DFT results

Crystal & Symmetry & Case & Method & Remark & Substitution energy [eV] \\
\hline
V$_5$Se$_4$ & I4/m & vanadium-site gold (Au$_{V}$) (12-fold site), 1 in 15 & BEEF-vdW & doubtful: it includes the strain energy of another functional's geometry & 2.35 \\
MnCuGa & P6$_3$/mmc & copper-site silver (Ag$_{Cu}$), 1 in 12 & PBEsol & - & 0.76 \\